- SrCaMnWO6 (F-43m, #216): HSE06 sizes of the largest moments within atomic spheres (Mn) 4.14 μB
- Na2V(SO4)F3 (P-1, #2): HSE06 sizes of the largest moments within atomic spheres (V) 1.52 μB
- Tl2CoMnCl6 (P-1, #2): HSE06 sizes of the largest moments within atomic spheres (Mn) 4.46 μB, sizes of the largest moments within atomic spheres (Co) 2.67 μB
- Sr2VMoO6 (Pmmm, #47): HSE06 sizes of the largest moments within atomic spheres (V) 1.40 μB, sizes of the largest moments within atomic spheres (Mo) 0.88 μB